Simulation summary

compound	theory	remark	Pt-C distance in the transition state (breaking bond) [Å]	net Bader charge on the adsorbate in the transition state [e]	zero-point correction to the forward barrier [eV]
Pt(CH2CCH2)* → Pt* + CH2CCH2* on the Pt(111) surface	rev-vdW-DF2	the saddle has no imaginary mode on a rigid slab	2.77	-0.04	-0.01